Computed values

Calculations on a Zn atom (with a share of the trapped electrons; neighbours O at 1.90 and 2.01 Å; nearest metal Zn at 2.38 Å; 1.88 Å from the defect) at an O vacancy (charge 0; the missing O was bonded to 4 Zn; nearest metals Zn at 1.8 Å, Zn at 1.8 Å, Zn at 1.9 Å, Zn at 3.0 Å and Ga at 3.3 Å) in amorphous Ga-Zn oxide (Ga:Zn = 1:1) with DFT (r2SCAN) (remark: not checked against measurements; a learned potential made the glass; with the core hole its sign may differ) yield an initial-state Zn 1s binding-energy shift (relative to its element's mean in the defect-free film) of 0.93 eV and an initial-state Zn 1s binding-energy shift (relative to the same atom without the defect) of 0.55 eV.

Calculations on a Zn atom (bonded to 4 O; 3.92 Å from the defect) at an O vacancy holding one H (charge -1; as H on metal; the missing O was bonded to 1 Ga and 3 Zn; nearest metals Zn at 1.8 Å, Zn at 1.9 Å, Ga at 2.3 Å, Zn at 2.4 Å and Zn at 3.3 Å) in a-Ga-Zn-O (cation ratio Ga:Zn = 1:2) with DFT (r2SCAN) (remark: not checked against measurements; a learned potential made the glass; metals trap two of the electrons, and in HSE06 such forms are almost never as stable as charge +1; includes a lasting rearrangement of the glass; without the cell's charged background, about 0.2 eV higher per unit of positive charge; with the core hole its sign may differ) yield an initial-state Zn 1s binding-energy shift (relative to its element's mean in the defect-free film) of 0.15 eV and an initial-state Zn 1s binding-energy shift (relative to the same atom without the defect) of -0.32 eV.

With DFT (r2SCAN), we obtain for a Zn atom (neighbours O at 1.92, 1.97 and 2.27 Å; H at 1.59 Å; nearest metal Zn at 2.56 Å; 1.59 Å from the defect) at interstitial H (charge -1; as H on metal; nearest metals Zn at 1.6 Å, Zn at 1.7 Å, In at 3.0 Å, Zn at 3.0 Å and In at 3.1 Å) in a-In-Zn-O (cation ratio In:Zn = 1:3) (remark: not checked against measurements; a learned potential made the glass; the structure isn't a minimum in HSE06; usually not the lowest form at this charge; without the cell's charged background, about 0.2 eV higher per unit of positive charge; with the core hole its sign may differ) an initial-state Zn 1s binding-energy shift (relative to its element's mean in the defect-free film) of 0.66 eV and an initial-state Zn 1s binding-energy shift (relative to the same atom without the defect) of 0.12 eV.

Calculations on a Zn atom (bonded to 4 O; 3.61 Å from the defect) at an O vacancy with one H 3.5 Å away (charge -1; as H on metal; the missing O was bonded to 1 In and 3 Zn; the metals nearest to the vacant site are In at 1.6 Å, In at 1.8 Å, Zn at 2.0 Å, Zn at 3.6 Å and In at 3.9 Å) in amorphous InGaZnO4 (cooled at 270 K/ps) with DFT (r2SCAN) (remark: not checked against measurements; a learned potential made the glass; metals trap two of the electrons, and in HSE06 such forms are almost never as stable as charge +1; includes a lasting rearrangement of the glass; without the cell's charged background, about 0.2 eV higher per unit of positive charge; with the core hole its sign may differ) yield an initial-state Zn 1s binding-energy shift (relative to its element's mean in the defect-free film) of -0.39 eV and an initial-state Zn 1s binding-energy shift (relative to the same atom without the defect) of -0.34 eV.